Simulation summary

* In2Al2NAs3 [P3m1]: r2SCAN meta-GGA lowest zone-center optical phonon frequency (negative if imaginary) 45.10 cm⁻¹
* Ba2LaRuO6 [R-3]: GGA-PBEsol (remark: not the ground state; without LO-TO splitting) highest Γ-point phonon frequency 729 cm⁻¹
* orthorhombic HgP2 [Pna21, #33], -1.5% axial strain in the [001] direction: HSE06 hybrid DFT computed smallest valence-to-conduction band gap at the same k-point 2.078 eV
* Pt2In2Sn [P-3m1]: GGA-PBEsol computed VBM–CBM gap 0.00 eV